Computed values

Sr-Eu-Mg-Bi compound SrEu₃Mg₄Bi₈ in Amm2; GGA-PBEsol; average distance from Sr to its 12 nearest neighbors 3.582 Å
barium strontium titanium oxide (BaSrTi₂O₆) in Imm2; GGA-PBEsol; average distance from Sr to its 12 nearest neighbors 2.789 Å